Simulation summary

* O vacancy with added NH near the interface of amorphous Al$_2$O$_3$ on amorphous InGaZnO$_4$, d$_{int}$ = 6.4 Å (in a-InGaZnO$_4$, from interface #1): r2SCAN (remark: one site in one model; not checked against measurements) NH binding energy (positive = bound) vs. the free radical, charge state 0 before and after 3.61 eV
* an O vacancy with added NH near the interface of amorphous SiO2 on amorphous InGaZnO4 (model 2), 3.2 Å into the amorphous InGaZnO4 from interface 1: HISS (remark: one site in one model; a nearby site is lower; a lower state of another sort isn't counted; a lower structure may be missing; the passivant doesn't stay bonded at the defect; not checked against measurements) E$_{bind}$ relative to a free NH radical (E$_F$ = E$_V$ + E$_g$/2 in amorphous InGaZnO$_4$, positive if exothermic) 3.40 eV
* an O vacancy with added NH near the interface of amorphous HfO2 on amorphous InGaZn4O7, 0.6 Å into the amorphous InGaZn4O7 from interface 1: HISS (remark: one site in one model; a nearby site is lower; a lower state of another sort isn't counted; includes a wider rearrangement of the stack; a lower structure may be missing; the passivant doesn't stay bonded at the defect; not checked against measurements) NH binding energy (positive = bound) vs. the free radical, charge state +2 before and after 1.42 eV, binding energy with respect to a gas-phase NH radical (positive when bound) for E$_F$ at the valence band edge of amorphous InGaZn$_4$O$_7$ 6.09 eV, E$_{bind}$ relative to a free NH radical (E$_F$ = E$_V$ + E$_g$/2 in amorphous InGaZn$_4$O$_7$, positive if exothermic) 2.69 eV
* O vacancy with added NH near the interface of amorphous HfO$_2$ on amorphous In$_2$O$_3$, d$_{int}$ = 1.3 Å (in a-In$_2$O$_3$, from interface #1): HISS (remark: one site in one model; not checked against measurements) NH binding energy (positive = bound) vs. the free radical, charge state 0 before and after 4.42 eV
* an O vacancy with added NH near the interface of HfO2/SiO2 on Si0.75Ge0.25(001) strained to Si, 0.1 Å into the amorphous SiO2 from interface 1, the upper (001) face of Si0.75Ge0.25 against SiO2: HSE06 (remark: one site in one model; not checked against measurements) NH binding energy (positive = bound) vs. the free radical, charge state 0 before and after 5.30 eV, binding energy (positive if bound) relative to a free NH radical (Fermi level at the VBM of Si0.75Ge0.25) 5.30 eV, binding energy (positive if bound) relative to a free NH radical (Fermi level at mid-gap of Si0.75Ge0.25) 5.30 eV, binding energy (positive if bound) relative to a free NH radical (Fermi level at the CBM of Si0.75Ge0.25) 5.30 eV
* O vacancy with added NH near the interface of amorphous Al$_2$O$_3$ on amorphous In$_3$GaZn$_2$O$_8$, d$_{int}$ = 0.4 Å (in a-Al$_2$O$_3$, from interface #1): HISS (remark: one site in one model; not checked against measurements) NH binding energy (positive = bound) vs. the free radical, charge state 0 before and after 6.31 eV
* an O vacancy with added NH near the interface of amorphous Al2O3 on amorphous InGa3Zn2O8, 0.3 Å into the amorphous InGa3Zn2O8 from interface 1: HISS (remark: one site in one model; includes a wider rearrangement of the stack; a lower structure may be missing; not checked against measurements) E$_{bind}$ relative to a free NH radical (E$_F$ = E$_V$ + E$_g$/2 in amorphous InGa$_3$Zn$_2$O$_8$, positive if exothermic) 1.12 eV
* O vacancy with added NH near the interface of amorphous Al$_2$O$_3$ on amorphous InGaZn$_4$O$_7$, d$_{int}$ = 0.2 Å (in a-Al$_2$O$_3$, from interface #1): HISS (remark: one site in one model; a nearby site is lower; a lower state of another sort isn't counted; a lower structure may be missing; not checked against measurements) E$_{bind}$ relative to a free NH radical (E$_F$ = E$_V$ + E$_g$/2 in amorphous InGaZn$_4$O$_7$, positive if exothermic) 2.83 eV
* O vacancy with added NH near the interface of amorphous HfO$_2$ on amorphous InGa$_3$Zn$_2$O$_8$, d$_{int}$ = 0.7 Å (in a-InGa$_3$Zn$_2$O$_8$, from interface #1): HSE06 (remark: one site in one model; includes a wider rearrangement of the stack; the passivant doesn't stay bonded at the defect; not checked against measurements) NH binding energy (positive = bound) vs. the free radical, charge state +1 before and after 3.34 eV